DFT results

Within r²SCAN, an O atom (bonded to 2 Ga and 1 Zn; 3.60 Å from the defect) at interstitial H (charge -1; as H on metal; nearest metals In at 1.7 Å, Ga at 2.7 Å, Zn at 3.0 Å, Zn at 3.3 Å and Ga at 3.5 Å) in amorphous InGaZnO4 of low density (5.24 g/cm³) (remark: not checked against measurements; a learned potential made the glass; usually not the lowest form at this charge; without the cell's charged background, about 0.2 eV higher per unit of positive charge; with the core hole its sign may differ) is found to have an initial-state O 1s binding-energy shift (relative to its element's mean in the defect-free film) of 0.16 eV and an initial-state O 1s binding-energy shift (relative to the same atom without the defect) of 0.00 eV.